DFT results

[r2SCAN+rVV10] hydrogenated amorphous silicon carbide (a-SiC:H, 42 at.% H, Si40C44H60 cell), reaction Si-H + HF → Si-F + H2 of one molecule with one Si-H bond, at one 1.49 Å bond picked for a low transition state, with the attacked Si bonded to H at 1.49, C at 1.85, C at 1.93 and C at 1.97 Å, and the leaving H to 1 Si, at the transition state (remark: the glass is a bond-switching model): partial-Hessian imaginary frequency (remaining host atoms fixed) = 758 cm-1, Si–H distance (attacked atom to leaving atom) = 1.73 Å, d(Si–F) between the attacked atom and the F from the molecule = 2.10 Å, interatomic distance between the reacting molecule's F and the migrating H = 1.24 Å, distance of the transferred hydrogen atom from the leaving hydrogen atom = 0.93 Å
[r2SCAN+rVV10] a-SiCN:H with 39 at.% H (modeled as Si36N22C28H54), reaction Si-H + HBr → Si-Br + H2 of one molecule with one Si-H bond, at one 1.5 Å bond picked for a low transition state, with the attacked Si bonded to 1 H, 2 N and 1 C, and the leaving H to 1 Si, at the transition state (remark: the glass is a bond-switching model): partial-Hessian imaginary frequency (remaining host atoms fixed) = 56 cm-1, Si–H distance (attacked atom to leaving atom) = 2.40 Å, d(Si–Br) between the attacked atom and the Br from the molecule = 3.58 Å, interatomic distance between the reacting molecule's Br and the migrating H = 2.28 Å, distance of the transferred hydrogen atom from the leaving hydrogen atom = 0.77 Å